With transition-state theory on HSE06-D3(BJ)//r²SCAN+rVV10, we obtain for the reaction N-SiCl3* + NH3 → N-SiCl2(NH2)* + HCl (co-reactant's ligand exchange; following N-H* + SiCl4 → N-SiCl3* + HCl; the grafted Si is bonded to one NH of the surface) on β-Si3N4(0001) terminated with 6.0 NH2 and 6.0 NH groups per nm² (in-plane supercell area 1.50 nm²) (remark: r2SCAN+rVV10 missed its lab check on barriers; the products lie above the transition state) a log10 of the gas-surface reaction rate in s⁻¹ per free site at a reactant gas pressure of 1 Torr and 100 °C of -1.0, a log10 of the gas-surface reaction rate in s⁻¹ per free site at a reactant gas pressure of 1 Torr and 200 °C of -0.5, a log10 of the gas-surface reaction rate in s⁻¹ per free site at a reactant gas pressure of 1 Torr and 300 °C of -0.2, a log10 of the gas-surface reaction rate in s⁻¹ per free site at a reactant gas pressure of 1 Torr and 400 °C of 0.0, a lg(k/s⁻¹), adsorbed state → TS, at 100 °C of 8.1 and a lg(k/s⁻¹), adsorbed state → TS, at 200 °C of 9.1. With transition-state theory on HSE06-D3(BJ)//r²SCAN+rVV10 with a ωB97M-V cluster correction, we obtain for the reaction SiH2Br2(g) → SiH2Br* + Br* (dissociative adsorption) at two bonded surface atoms (bare Si and bare Si) on (110)-oriented Si with an otherwise H-saturated surface (A_cell = 1.25 nm²) (remark: r2SCAN+rVV10 missed its lab check on barriers) a log10 of the pseudo-first-order rate constant (s⁻¹) for reaction of a free site with the gas at 1 Torr and 400 °C of 4.2, a log10 of the pseudo-first-order rate constant (s⁻¹) for reaction of a free site with the gas at 1 Torr and 600 °C of 3.4, a log10 of the pseudo-first-order rate constant (s⁻¹) for reaction of a free site with the gas at 1 Torr and 800 °C of 3.0, a log10 of the pseudo-first-order rate constant (s⁻¹) for reaction of a free site with the gas at 1 Torr and 1000 °C of 2.7, a log10(kf/s⁻¹) at 400 °C starting from the adsorbed pre-reaction complex of 11.8 and a log10(kf/s⁻¹) at 600 °C starting from the adsorbed pre-reaction complex of 11.9. Calculations on the reaction SiHCl3(g) → SiCl3* + H* (dissociative adsorption) at the two atoms of one dimer (bare Ge and bare Ge) on otherwise hydrogen-covered germanium (001)-(2×1) surface (in-plane supercell area 2.56 nm²) with transition-state theory on RPBE//r²SCAN+rVV10 (remark: r2SCAN+rVV10 missed its lab check on barriers) yield a log10 of the gas-surface reaction rate in s⁻¹ per free site at a reactant gas pressure of 1 Torr and 300 °C of -7.0, a log10 of the gas-surface reaction rate in s⁻¹ per free site at a reactant gas pressure of 1 Torr and 400 °C of -5.8 and a log10 of the gas-surface reaction rate in s⁻¹ per free site at a reactant gas pressure of 1 Torr and 500 °C of -4.9. Calculations on the etch step (*O)SiCl3 + HF(g) → *OH + SiCl3F(g) (HF breaking the last Si-O back bond; once the site has reacted with 2 HCl) on amorphous SiO2 with a surface OH density of 4.1 nm⁻² (at the silicon atom that originally has one 1.61 Å Si-O bond and 2.01, 2.03 and 2.04 Å Si-Cl bonds, losing the 1.61 Å bond, 1.45 nm² per cell) with transition-state theory on r²SCAN+rVV10 (remark: this method missed its lab check on barriers; one patch of a glass that a learned potential made; one site of one small amorphous model; the surface is metastable, as it has a lower form) yield a log₁₀[r(1 Torr, 250 °C)/s⁻¹] for reaction from the gas phase (r per free site) of -4.2, a log₁₀[r(1 Torr, 600 °C)/s⁻¹] for reaction from the gas phase (r per free site) of -1.6, a log₁₀[k(25 °C)/s⁻¹] for reaction from the adsorbed complex of -9.2, a log₁₀[k(250 °C)/s⁻¹] for reaction from the adsorbed complex of 0.0 and a log₁₀[k(600 °C)/s⁻¹] for reaction from the adsorbed complex of 4.9.